aluminum tetraoxycarbide (space group No. 36) | GGA-PBEsol | calculated band gap 3.77 eV
In5As3S3 (space group No. 25) | mBJ | calculated band gap 1.19 eV
LaY2RhPd2Al3 (space group No. 38) | HSE | calculated band gap 0.00 eV
Ag2BiGaS4 (space group No. 121) | GW (G0W0 from r2SCAN) | calculated band gap 1.35 eV
yttrium tantalate (space group No. 36), cell parameters taken from BiTaO4 | r²SCAN | calculated band gap 3.92 eV; vs experiment: YTaO4 (phase not stated): optical gap 5.1 eV (undoped, absorption and luminescence spectra)
FePd2Se2 (space group Ibam), -1.6% uniaxial strain along [010] | HSE | calculated band gap 0.00 eV
Ba2LaAcO4Br2 (space group Amm2) | B3LYP | calculated band gap 4.75 eV
Mn4FeCoAl6 (space group No. 38) | v2-sregTM | calculated band gap 0.00 eV